Simulation summary

Q: What does PBEsol give for the Ir-Ni compound Ir5Ni in Cmmm, no. 65 (keeping the Ir5Pt lattice)?
A: The density of states within about 0.2 eV of the Fermi level is 1.339 states/eV per atom.

Q: What does DD-r2SCANH give for SrPbZn2O2S2 in P3m1, no. 156 (uniaxial strain ∥ [11-20]: +2.4%)?
A: The onset of strong absorption (10 per μm) is 4.409 eV, the reflectance at 589 nm is 15.94 %, the refractive index at 589 nm is 2.329, the extinction coefficient at 589 nm is 0.000, the refractive index at 193 nm is 2.660 and the extinction coefficient at 193 nm is 1.120.

Q: What does r2SCAN give for Cd4HgS3Te2 in Cm?
A: The formation energy is -0.59 eV/atom.

Task: estimate the HSEsol result for the Ag-In-Ga-Sn compound Ag2In2GaSn3 in C222, no. 21 ((100)-plane biaxial strain: +2%, cell clamped out of plane) (remark: doubtful: it relaxed to a cell whose proportions differ from the given one's by over 8%).
Answer: density of states within about 0.2 eV of the Fermi level 0.336 states/eV per atom, energy relative to the unstrained cell 6.773 meV/atom and mean in-plane stress, positive in tension 2.346 GPa

Q: What does PET-OMAD-S (machine-learned potential) give for Pb4SSeTe2 in Imm2?
A: The volume is 30.5 Å³/atom.

Task: estimate the r2SCAN result for V4Si2CN in P-3m1.
Answer: density 5.344 g/cm³, mean distance to the nearest neighbour 2.146 Å, lattice constant a 2.933 Å, lattice constant c 11.93 Å and mean distance from the V site to its 3 nearest neighbours 2.017 Å

Q: What does PBEsol give for sodium nickel oxide (Na2NiO3) in C2/m, no. 12?
A: The calculated band gap is 0.66 eV.

Task: estimate the PBEsol result for Ca2Zn2GeSn in P-6m2, no. 187.
Answer: elastic constant C33 38.94 GPa, elastic constant C44 40.14 GPa, Poisson's ratio (Hill average) 0.206, longitudinal speed of sound in a polycrystal 4.320 km/s, transverse speed of sound in a polycrystal 2.628 km/s and elastic Debye temperature 307.2 K